First-principles data

## RaHfTe3 (Cmcm)
r2SCAN+rVV10 results
density: 7.59 g/cm³
energy above competing phases: 38 meV/atom
cohesive energy: 4.52 eV/atom

## TiF4 (I4/mmm), without spin polarization
r2SCAN+rVV10 results
density: 3.50 g/cm³
cohesive energy: 5.30 eV/atom
expt.: TiF4 (Pnma): density 2.79 g/cm³, cohesive energy 5.06 eV per atom (heats of formation)

## Sr2PtO3 (Ama2)
r2SCAN+rVV10 results
density: 7.26 g/cm³
energy above competing phases: 177 meV/atom
cohesive energy: 5.26 eV/atom

## Ba3Ga4O6(AsO4)2 (P321)
r2SCAN results
density: 5.30 g/cm³
energy above competing phases: 98 meV/atom
cohesive energy: 4.97 eV/atom